Calculated properties

crystal & symmetry & theory & result \\
\hline
gadolinium titanium oxide (Gd2TiO5) & Pnma, No. 62 & DFT (r2SCAN) & lowest optical vibration at Γ 72 cm⁻¹ \\
indium tin oxide (In3SnO6) & Ia-3, No. 206 & r2SCAN+rVV10 & lowest optical vibration at Γ 92 cm⁻¹; highest vibration at Γ, without the longitudinal shift 540 cm⁻¹ \\
iron rhodium oxide (FeRh3O6) & R3, No. 146 & r2SCAN+U & lowest optical vibration at Γ 185 cm⁻¹ \\
BaNi4 intermetallic & P-3, No. 147 & DFT (PBEsol) & lowest optical vibration at Γ 12 cm⁻¹; highest vibration at Γ, without the longitudinal shift 305 cm⁻¹; frequency of Ba in step with its own copies 50 cm⁻¹ \\
copper titanium oxide (CuTiO3) & P-1, No. 2 & r2SCAN+U & lowest optical vibration at Γ 125 cm⁻¹ \\
WMoS8 & P1 & r2SCAN+rVV10 & lowest optical vibration at Γ 17 cm⁻¹; highest vibration at Γ, with the longitudinal shift 478 cm⁻¹; largest principal static permittivity 8.7 \\
mercury molybdenum oxide (Hg2MoO4) & P2/c, No. 13 & r2SCAN+rVV10 & lowest optical vibration at Γ 21 cm⁻¹; highest vibration at Γ, with the longitudinal shift 927 cm⁻¹ \\
barium zinc tin sulfide (BaZnSnS4) & Ama2, No. 40 & r2SCAN+rVV10 & lowest optical vibration at Γ 48 cm⁻¹; highest vibration at Γ, with the longitudinal shift 400 cm⁻¹; mean frequency of the polar vibrations 147 cm⁻¹ \\
iron vanadium oxide (FeVO4) & Cmcm, No. 63 & r2SCAN+U & lowest optical vibration at Γ 155 cm⁻¹ \\
CaVO3 & P-1 & r2SCAN+U & lowest optical vibration at Γ 183 cm⁻¹ \\
rubidium gadolinium hafnium oxide (RbGdHf2O6) & Cmc21, No. 36 & DFT (r2SCAN) & lowest optical vibration at Γ 89 cm⁻¹ \\
Gd2Si3O9 & P63/mcm, No. 193 & DFT (r2SCAN) & lowest optical vibration at Γ 19 cm⁻¹ \\
nickel niobium vanadium oxide (NiNbVO6) & C2/m, No. 12 & DFT (r2SCAN) & lowest optical vibration at Γ 62 cm⁻¹ \\
BiFe2SbO6 & R3, No. 146 & r2SCAN+U & lowest optical vibration at Γ 68 cm⁻¹ \\
magnesium nickel oxide (MgNiO2) & R-3m, No. 166 & r2SCAN+U & lowest optical vibration at Γ 241 cm⁻¹ \\
Sr2YSb3Te8 & C2/m, No. 12 & r2SCAN+rVV10 & lowest optical vibration at Γ 20 cm⁻¹; highest vibration at Γ, with the longitudinal shift 181 cm⁻¹; mean frequency of the polar vibrations 35 cm⁻¹ \\